DFT results

Q: What does r²SCAN give for a neutral magnesium-on-nickel antisite (Mg(Ni)) (site 2 of 2) in Mg5CuNi2O8 (P4/mmm, tetragonal) (supercell size: 32 atoms) (remark: doubtful)?
A: The density of electronic states g(E) within roughly 0.4 eV on either side of the Fermi level is 0.071 states/eV per atom, the DOS spin polarization near EF is 70.11 %, the net μ_spin per cell is 4.093 μB and the highest spin moment of any atom is 1.642 μB.

Task: estimate the mBEEF result for ordered Ta0.75Nb0.25S2 (R-3m, rhombohedral).
Answer: density of electronic states g(E) within roughly 0.4 eV on either side of the Fermi level 0.471 states/eV per atom

Task: estimate the HSE06 result for a neutral vacancy on the gallium sublattice (V(Ga)) (4-fold site) in Ca2Pd4Ga3Sn (P-4m2, tetragonal) (supercell size: 30 atoms).
Answer: density of electronic states g(E) within roughly 0.4 eV on either side of the Fermi level 0.401 states/eV per atom

Q: What does HSE06 give for a thallium-for-indium substitution (Tl(In)) in TiAl3-type Pd3In (I4/mmm, tetragonal) (site fraction 1/8)?
A: The density of electronic states g(E) within roughly 0.4 eV on either side of the Fermi level is 0.288 states/eV per atom.

Q: What does TM give for Ca5Au2Sn (Fmmm, orthorhombic)?
A: The density of electronic states g(E) within roughly 0.4 eV on either side of the Fermi level is 0.654 states/eV per atom.

Task: estimate the r²SCAN result for a neutral calcium-on-gold antisite (Ca(Au)) in ordered Sr0.25Ca0.75Au (P4/mmm, tetragonal) (supercell size: 32 atoms).
Answer: density of electronic states g(E) within roughly 0.4 eV on either side of the Fermi level 0.626 states/eV per atom

Task: estimate the PBEsol result for Sr3Ag (R-3c).
Answer: density of electronic states g(E) within roughly 0.4 eV on either side of the Fermi level 0.899 states/eV per atom

Q: What does r²SCAN give for a bismuth-for-silicon substitution (Bi(Si)) (site 4 of 4) in CoPd3Si4 (Pm, monoclinic) (site fraction 1/16)?
A: The density of electronic states g(E) within roughly 0.4 eV on either side of the Fermi level is 0.276 states/eV per atom.

Q: What does r²SCAN give for a nickel-for-chromium substitution (Ni(Cr)) in V5W2Cr (I4/mmm, tetragonal) (site fraction 1/4)?
A: The density of electronic states g(E) within roughly 0.4 eV on either side of the Fermi level is 1.008 states/eV per atom.

Q: What does HSE06 give for Ti (P6/mmm, hexagonal)?
A: The density of electronic states g(E) within roughly 0.4 eV on either side of the Fermi level is 0.631 states/eV per atom.

Task: estimate the HSE06 result for a gallium-for-zinc substitution (Ga(Zn)) (next to 3 In and 6 La) in LaZnIn (P31m, trigonal) (site fraction 1/9).
Answer: density of electronic states g(E) within roughly 0.4 eV on either side of the Fermi level 0.516 states/eV per atom

Task: estimate the BEEF-vdW result for Pd substituting for Cu (site 2 of 3) in Co2NiCu3Al6 (Cm) (1 in 9).
Answer: density of electronic states g(E) within roughly 0.4 eV on either side of the Fermi level 0.361 states/eV per atom and DOS spin polarization near EF -4.04 %

Q: What does PBEsol give for Ba3Ag8 (Immm, orthorhombic) (remark: doubtful: it relaxed to a cell whose proportions differ from the given one's by over 8%)?
A: The density of electronic states g(E) within roughly 0.4 eV on either side of the Fermi level is 0.384 states/eV per atom.

Task: estimate the PBEsol result for a selenium-for-tellurium substitution (Se(Te)) (next to 1 Bi and 5 Sn) in Sn4BiTe5 (I4/m, tetragonal) (site fraction 1/15).
Answer: density of electronic states g(E) within roughly 0.4 eV on either side of the Fermi level 0.381 states/eV per atom

Task: estimate the rVV10 result for a neutral vacancy on the phosphorus sublattice (V(P)) in AsP (P3m1, trigonal) (supercell size: 36 atoms).
Answer: density of electronic states g(E) within roughly 0.4 eV on either side of the Fermi level 0.221 states/eV per atom

Task: estimate the rMGGAC result for Sr2Ir2InSi (P4mm, tetragonal).
Answer: density of electronic states g(E) within roughly 0.4 eV on either side of the Fermi level 0.433 states/eV per atom

Q: What does PBEsol give for a silver-for-gold substitution (Ag(Au)) (5-fold site) in Ba2Au3Zn4Ge (P-4m2, tetragonal) (with 16.7% silver)?
A: The density of electronic states g(E) within roughly 0.4 eV on either side of the Fermi level is 0.471 states/eV per atom.

Task: estimate the PBEsol result for an aluminum-for-indium substitution (Al(In)) in Hf2Nb2In (I4/mmm, tetragonal) (site fraction 1/5).
Answer: density of electronic states g(E) within roughly 0.4 eV on either side of the Fermi level 0.876 states/eV per atom

Task: estimate the r²SCAN-L result for a lanthanum-for-vanadium substitution (La(V)) in rutile VO2 (site fraction 1/8).
Answer: density of electronic states g(E) within roughly 0.4 eV on either side of the Fermi level 0.258 states/eV per atom, DOS spin polarization near EF 89.09 %, net μ_spin per cell 6 μB and highest spin moment of any atom 1.707 μB

Q: What does LAK give for Sc3Pd2In4 (P-6, hexagonal)?
A: The density of electronic states g(E) within roughly 0.4 eV on either side of the Fermi level is 0.366 states/eV per atom.

Q: What does HSEsol give for a hafnium-for-calcium substitution (Hf(Ca)) in Ca2YPt9 (C2/m, monoclinic) (site fraction 1/6)?
A: The density of electronic states g(E) within roughly 0.4 eV on either side of the Fermi level is 0.527 states/eV per atom.

Q: What does HSE06 give for NbNi3 (P6_3/mmc, hexagonal)?
A: The density of electronic states g(E) within roughly 0.4 eV on either side of the Fermi level is 0.337 states/eV per atom, the Hill shear modulus is 101.9 GPa, the VRH-averaged elastic modulus E is 266.5 GPa, the C11 is 409.9 GPa, the C12 is 156.6 GPa and the C13 is 138.6 GPa.

Task: estimate the HSE06 result for a zinc-for-aluminum substitution (Zn(Al)) in Nb2Al (I4/mcm, tetragonal) (site fraction 1/16).
Answer: density of electronic states g(E) within roughly 0.4 eV on either side of the Fermi level 0.514 states/eV per atom

Task: estimate the LDA result for a neutral hydrogen interstitial (H(i)) in NbW5Mo2 (C2/m, monoclinic) (supercell size: 24 atoms).
Answer: density of electronic states g(E) within roughly 0.4 eV on either side of the Fermi level 0.489 states/eV per atom

Task: estimate the r²SCAN+SOC result for Ca2Au9Sn (C2/m, monoclinic).
Answer: density of electronic states g(E) within roughly 0.4 eV on either side of the Fermi level 0.363 states/eV per atom

Task: estimate the PBEsol result for a neutral oxygen interstitial (O(i)) in La3Ru2Zn9 (C2/m, monoclinic) (supercell size: 28 atoms).
Answer: density of electronic states g(E) within roughly 0.4 eV on either side of the Fermi level 0.556 states/eV per atom

Q: What does r²SCAN-L give for a neutral La interstitial in BaLaTe2 (P63/mmc) (32-atom cell)?
A: The density of electronic states g(E) within roughly 0.4 eV on either side of the Fermi level is 0.626 states/eV per atom.

Q: What does PBEsol give for a hafnium-for-scandium substitution (Hf(Sc)) in ScAg2Sb (P4/mmm, tetragonal) (site fraction 1/8)?
A: The density of electronic states g(E) within roughly 0.4 eV on either side of the Fermi level is 0.335 states/eV per atom.

Task: estimate the r²SCAN+rVV10 result for a neutral O interstitial in Ca2Ag4ZnAl3 (P-4m2) (30-atom cell).
Answer: density of electronic states g(E) within roughly 0.4 eV on either side of the Fermi level 0.413 states/eV per atom

Task: estimate the PBEsol result for ZrNbMoN3 (P-3m1, trigonal).
Answer: density of electronic states g(E) within roughly 0.4 eV on either side of the Fermi level 0.401 states/eV per atom

Q: What does r²SCAN give for Ti2Nb5Mo (I4/mmm, tetragonal)?
A: The density of electronic states g(E) within roughly 0.4 eV on either side of the Fermi level is 1.385 states/eV per atom.

Q: What does HSE06 give for a sulfur-for-oxygen substitution (S(O)) in Fr2WOCl5 (I4mm, tetragonal) (site fraction 1/4)?
A: The density of electronic states g(E) within roughly 0.4 eV on either side of the Fermi level is 0.293 states/eV per atom.